First-principles data

r²SCAN run on non-crystalline In–Ga–Zn oxide with [In]:[Ga]:[Zn] = 3:1:1, O atom (bonded to 3 In and 1 Ga; 3.96 Å from the defect) at an O vacancy holding two H (charge 0; as two H on metals; the missing O was bonded to 3 In and 1 Zn; nearest metals In at 2.1 Å, In at 2.1 Å, Zn at 2.3 Å, In at 2.5 Å and Zn at 2.9 Å) (remark: not checked against measurements; a learned potential made the glass; with the core hole its sign may differ) finished: initial-state O 1s core-level shift (CLS) from the mean O binding energy in the defect-free film = 0.44 eV, initial-state oxygen 1s core-electron binding energy minus that of the same atom without the defect = -0.07 eV
r²SCAN run on amorphous In-Zn-O with In:Zn = 1:2, O atom (bonded to 4 Zn; 3.71 Å from the defect) at interstitial H (charge -1; as a hydroxyl; nearest metals Zn at 2.5 Å, Zn at 2.7 Å, In at 2.8 Å, Zn at 2.8 Å and In at 3.1 Å) (remark: not checked against measurements; a learned potential made the glass; it may ionize in a larger cell; metals trap two of the electrons, and in HSE06 such forms are almost never as stable as charge +1; includes a lasting rearrangement of the glass; without the cell's charged background, about 0.2 eV higher per unit of positive charge; with the core hole its sign may differ) finished: initial-state O 1s core-level shift (CLS) from the mean O binding energy in the defect-free film = -0.01 eV, initial-state oxygen 1s core-electron binding energy minus that of the same atom without the defect = 0.24 eV
r²SCAN run on amorphous In-Ga-Zn oxide (In:Ga:Zn = 3:2:1), O atom (bonded to 2 In, 1 Ga and 1 Zn; 3.75 Å from the defect) at interstitial H (charge -1; as a hydroxyl; nearest metals In at 2.5 Å, In at 2.6 Å, Ga at 2.6 Å, In at 2.6 Å and In at 2.8 Å) (remark: not checked against measurements; a learned potential made the glass; it may ionize in a larger cell; metals trap two of the electrons, and in HSE06 such forms are almost never as stable as charge +1; without the cell's charged background, about 0.2 eV higher per unit of positive charge; with the core hole its sign may differ) finished: initial-state O 1s core-level shift (CLS) from the mean O binding energy in the defect-free film = 0.65 eV, initial-state oxygen 1s core-electron binding energy minus that of the same atom without the defect = -0.03 eV
r²SCAN run on amorphous Ga-Zn oxide (Ga:Zn = 1:5), O atom (bonded to 4 Zn; 3.06 Å from the defect) at interstitial H (charge -1; as H on metal; nearest metals Zn at 1.6 Å, Ga at 2.6 Å, Zn at 2.7 Å, Zn at 3.0 Å and Ga at 3.0 Å) (remark: not checked against measurements; a learned potential made the glass; usually not the lowest form at this charge; includes a lasting rearrangement of the glass; without the cell's charged background, about 0.2 eV higher per unit of positive charge; with the core hole its sign may differ) finished: initial-state O 1s core-level shift (CLS) from the mean O binding energy in the defect-free film = 0.34 eV, initial-state oxygen 1s core-electron binding energy minus that of the same atom without the defect = 0.05 eV
r²SCAN run on amorphous Ga-Zn oxide (Ga:Zn = 1:1), O atom (bonded to 1 Ga and 3 Zn; 3.27 Å from the defect) at an O vacancy (charge +2; the missing O was bonded to 2 Ga and 2 Zn; nearest metals Ga at 1.8 Å, Ga at 2.0 Å, Zn at 2.1 Å, Zn at 2.6 Å and Zn at 3.4 Å) (remark: not checked against measurements; a learned potential made the glass; without the cell's charged background, about 0.2 eV higher per unit of positive charge; with the core hole its sign may differ) finished: initial-state O 1s core-level shift (CLS) from the mean O binding energy in the defect-free film = 0.32 eV, initial-state oxygen 1s core-electron binding energy minus that of the same atom without the defect = 0.09 eV
r²SCAN run on non-crystalline In–Ga–Zn oxide with [In]:[Ga]:[Zn] = 1:3:6, O atom (of a hydroxyl; neighbours Zn at 1.96 Å (which has 5 O), Ga at 2.07 Å (4 O), Zn at 2.09 Å (4 O); H at 0.995 Å; 1.0 Å from the defect) at interstitial H (charge -1; as a hydroxyl; nearest metals Zn at 2.4 Å, In at 2.6 Å, Ga at 2.6 Å, Ga at 2.6 Å and Zn at 2.7 Å) (remark: not checked against measurements; a learned potential made the glass; metals trap two of the electrons, and in HSE06 such forms are almost never as stable as charge +1; without the cell's charged background, about 0.2 eV higher per unit of positive charge; with the core hole its sign may differ) finished: initial-state O 1s core-level shift (CLS) from the mean O binding energy in the defect-free film = 0.55 eV, initial-state oxygen 1s core-electron binding energy minus that of the same atom without the defect = 0.13 eV
r²SCAN run on amorphous In-Ga-Zn oxide (In:Ga:Zn = 1:3:2), O atom (bonded to 3 Ga and 1 Zn; 2.67 Å from the defect) at interstitial H (charge +1; as a hydroxyl; nearest metals Ga at 2.3 Å, Ga at 2.4 Å, Zn at 2.5 Å, Zn at 2.9 Å and Ga at 3.1 Å) (remark: not checked against measurements; a learned potential made the glass; includes a lasting rearrangement of the glass; without the cell's charged background, about 0.2 eV higher per unit of positive charge; with the core hole its sign may differ) finished: initial-state O 1s core-level shift (CLS) from the mean O binding energy in the defect-free film = 0.17 eV, initial-state oxygen 1s core-electron binding energy minus that of the same atom without the defect = -0.10 eV
r²SCAN run on InGaZnO4 quenched into the amorphous state at 3 K ps⁻¹, O atom (bonded to 2 In and 2 Zn; to 3 In and 1 Zn without the defect; 2.64 Å from the defect) at interstitial H (charge +1; as a hydroxyl; nearest metals Ga at 2.4 Å, Zn at 2.5 Å, In at 2.9 Å, Zn at 3.0 Å and Ga at 3.3 Å) (remark: not checked against measurements; a learned potential made the glass; without the cell's charged background, about 0.2 eV higher per unit of positive charge; with the core hole its sign may differ) finished: initial-state O 1s core-level shift (CLS) from the mean O binding energy in the defect-free film = -0.55 eV, initial-state oxygen 1s core-electron binding energy minus that of the same atom without the defect = 0.07 eV
r²SCAN run on amorphous Ga2O3, O atom (bonded to 3 Ga; 2.79 Å from the defect) at an O vacancy holding one H (charge +1; as H on metal; the missing O was bonded to 3 Ga; nearest metals Ga at 1.9 Å, Ga at 1.9 Å, Ga at 2.2 Å, Ga at 3.2 Å and Ga at 3.4 Å) (remark: not checked against measurements; a learned potential made the glass; without the cell's charged background, about 0.2 eV higher per unit of positive charge; with the core hole its sign may differ) finished: initial-state O 1s core-level shift (CLS) from the mean O binding energy in the defect-free film = 0.16 eV, initial-state oxygen 1s core-electron binding energy minus that of the same atom without the defect = -0.01 eV
r²SCAN run on amorphous In-Zn oxide (In:Zn = 1:5), O atom (bonded to 4 Zn; 3.54 Å from the defect) (the lower in shift of 2 such) at interstitial H (charge +1; as a hydroxyl; nearest metals Zn at 2.3 Å, Zn at 2.3 Å, Zn at 2.6 Å, Zn at 2.6 Å and Zn at 2.7 Å) (remark: not checked against measurements; a learned potential made the glass; without the cell's charged background, about 0.2 eV higher per unit of positive charge; with the core hole its sign may differ) finished: initial-state O 1s core-level shift (CLS) from the mean O binding energy in the defect-free film = -0.17 eV, initial-state oxygen 1s core-electron binding energy minus that of the same atom without the defect = 0.01 eV
r²SCAN run on amorphous In-Ga oxide (In:Ga = 1:1), O atom (bonded to 3 In; 3.95 Å from the defect) at an O vacancy holding one H (charge -1; as H on metal; the missing O was bonded to 4 In; nearest metals In at 2.0 Å, In at 2.1 Å, In at 2.3 Å, In at 2.4 Å and In at 3.8 Å) (remark: not checked against measurements; a learned potential made the glass; it may ionize in a larger cell; metals trap two of the electrons, and in HSE06 such forms are almost never as stable as charge +1; without the cell's charged background, about 0.2 eV higher per unit of positive charge; with the core hole its sign may differ) finished: initial-state O 1s core-level shift (CLS) from the mean O binding energy in the defect-free film = -0.35 eV, initial-state oxygen 1s core-electron binding energy minus that of the same atom without the defect = -0.10 eV
r²SCAN run on non-crystalline In–Ga–Zn oxide with [In]:[Ga]:[Zn] = 10:1:1, O atom (bonded to 3 In and 2 Zn; to 3 In and 1 Zn without the defect; 3.06 Å from the defect) at interstitial H (charge -1; as a hydroxyl; nearest metals Ga at 2.4 Å, In at 2.6 Å, In at 2.7 Å, In at 2.7 Å and In at 3.2 Å) (remark: not checked against measurements; a learned potential made the glass; metals trap two of the electrons, and in HSE06 such forms are almost never as stable as charge +1; includes a lasting rearrangement of the glass; without the cell's charged background, about 0.2 eV higher per unit of positive charge; with the core hole its sign may differ) finished: initial-state O 1s core-level shift (CLS) from the mean O binding energy in the defect-free film = 0.55 eV, initial-state oxygen 1s core-electron binding energy minus that of the same atom without the defect = 0.04 eV